Calculated properties

Within RPBE on rescaled PBEsol geometries, a free-standing 0.45 nm thick (111) film of cubic Pt (Fm-3m, #225) (2-layer slab at 300 K, current in the [10-1] direction) (remark: not checked against measurements) is found to have a ballistic Landauer conductance per width of 11.8 G₀/nm, a ballistic conductance per unit cross-sectional area of 1.98 ×10¹⁵ S/m², a ballistic conductance per unit area relative to bulk of 0.987 and a relative conductivity σ/σ_bulk (constant-τ approximation, same τ for both) of 0.920.
The reaction [C4H9O3P]H* + Ru(EtCp)2 → [C4H9O3P]Ru(EtCp)* + EtCpH (Ru(EtCp)2 = bis(ethylcyclopentadienyl)ruthenium) at a full inhibitor layer of butylphosphonic acid (bound by BuPO3H2 + OH* → PC4H10O3* + H2O; 0.7 per nm²) on methylated amorphous SiO2 with 2.8 Si-CH3/nm² and 1.4 OH/nm² (model of SiOCH) (cell footprint 1.45 nm²) was studied in optB88-vdW//r2SCAN+rVV10 (remark: not checked against measurements; one patch of a glass that a learned potential made; the slab may have a lower form), where its apparent activation energy relative to the separated reactants equals 0.76 eV, its transition-state energy relative to the adsorbed state equals 1.92 eV, its ΔE_r for forming the adsorbed products from the non-interacting reactants equals -0.27 eV and its ΔE, separated reactants → separated products equals 1.22 eV.
Within r2SCAN+rVV10, a C atom (in C4H11NSi; bonded to 2 H and Si, and to Si of the surface) of reacted SiMe3(NMe2) (split into C4H11NSi (on N and Si), H (on N) and CH3 (on Si)) on bare β-Si3N4(0001) (coverage 0.67 per nm²) (remark: the surface is metastable, as it has a lower form; other products may be lower) is found to have a length of the shortest carbon–hydrogen bond of 1.09 angstrom, a distance from C to its farthest bonded H neighbor of 1.10 angstrom, a C–Si bond length of 1.95 angstrom, a C–Si bond length to the surface of 1.92 angstrom and a vertical distance above the highest heavy atom of the adsorbate-free surface of 1.2 angstrom.
Within r2SCAN, an O atom (bonded to 2 In and 1 Ga; 3.41 Å from the defect) at an O vacancy (charge +2; the missing O was bonded to 1 In, 1 Ga and 1 Zn; nearest metals Ga at 2.1 Å, In at 2.4 Å, Zn at 2.4 Å, Zn at 2.8 Å and In at 3.2 Å) in low-density a-InGaZnO4 (ρ = 5.24 g/cm³) (remark: such values missed their lab check; a learned potential made the glass) is found to have a ¹⁷O NMR quadrupolar coupling parameter C_Q of 5.13 MHz and an EFG tensor asymmetry of 0.68.
The point defect Ag_Si in tetragonal GeSi3 (P-4m2, #115) (chemically ordered alloy, 2g lattice site, coordination shell of 2 Si and 2 Ge with mean radius 2.38 Å, atoms exchanged with the pure elemental phases) was studied in rev-vdW-DF2 with HSE06 band edges (remark: not checked against measurements), where its formation energy for E_F in the middle of the band gap equals 2.35 eV and its defect charge state q (E_F at midgap) equals 0.00 e.
AlCl adsorbed on Ru(0001) (1.02 nm² of surface per periodic cell) was studied in rev-vdW-DF2 (remark: lies above a mixture of thinner and denser layers in rev-vdW-DF2), where its Φ at 2.9 adsorbates per nm² equals 6.03 eV, its average net Bader charge on each adsorbate at 2.9 nm^-2 equals 0.99 e, its Φ at 3.9 adsorbates per nm² equals 5.18 eV, its average net Bader charge on each adsorbate at 3.9 nm^-2 equals 0.97 e, its Φ at 5.9 adsorbates per nm² equals 5.54 eV and its average net Bader charge on each adsorbate at 5.9 nm^-2 equals 0.99 e.
A C atom (in C6H14N; bonded to H, N and 2 C; one of 2 alike) of the adsorbed product of the step SiH3(NiPr2) → SiH3* + NiPr2* on bare Mo(110) (coverage 0.89 per nm²) was studied in RPBE ΔSCF on r2SCAN+rVV10 geometries (remark: not checked against measurements; the product may have lower forms), where its core-level C 1s binding-energy shift (relative to C bonded to H, N and 2 C in gaseous SiH3(NiPr2), after adding the adsorbate-free surface's work function) equals -1.28 eV.
Within r2SCAN ΔSCF, the v_O-S_O associate in wurtzite ZnO (charge +2, atom: Zn with 2 O at 1.87 Å and 1 S at 2.21 Å, 2.2 Å from the defect) (remark: such values missed their lab check, which had only other elements) is found to have a Zn 2p core-level shift relative to the perfect crystal of 1.80 eV, a Zn 2p initial-state CLS vs. defect-free bulk of 2.35 eV and a final-state contribution to the Zn 2p core-level shift relative to the perfect crystal of -0.55 eV.
One HF molecule in organosilicate glass (SiCOH) with two methyl groups to three Si (modelled as Si27C18O45H54) (at one cell's lowest site, centred 2.59 Å from the nearest atom of the undisturbed glass, closest contact H to O 1.72 Å) was studied in r2SCAN on r2SCAN+rVV10 geometries (remark: not checked against measurements; the glass is a bond-switching model), where its energy of solution from the gas phase (negative if energetically favourable) equals -0.46 eV.
The point defect Mn_i in cubic diamond (C) (q = +1) was studied in PBEsol (remark: from a small supercell, whose images affect the defect strongly; rough, as a distortion around the defect is nearly unstable), where its on-site IFC of Mn (softest axis) equals 57.7 eV/Å², its on-site IFC of Mn (intermediate axis) equals 61.8 eV/Å² and its maximum principal value of the onsite force-constant tensor Φ_ii of the manganese atom equals 61.8 eV/Å².
The point defect Mo_B in cubic BAs (F-43m, #216) (q = +1, S = 2/2, without phonon–carrier scattering, n_def = 1×10²⁰ cm⁻³) was studied in PBEsol (partly with r2SCAN force constants) + T-matrix and Boltzmann transport (remark: the same calculation in r2SCAN missed its lab check on dopants that give free carriers; leaves out scattering by the defect's spin or reorientation; from a small supercell, whose images affect the defect strongly), where its phonon thermal conductivity degradation (T = 300 K) equals 91 % and its defect-induced thermal resistivity at 300 K equals 8.1 m K/kW.
interstitial O in a stack of orthorhombic Hf0.5Zr0.5O2 between TiN(111) electrodes with 5.6 more O per nm² (2.6 Å inside the electrode from interface 1, 6.3×10¹³ per cm²) was studied in LAK (remark: one site in one model; not checked against measurements), where its E_form (E_F = electrode Fermi level, μ referenced to molecular O2) equals 1.47 eV.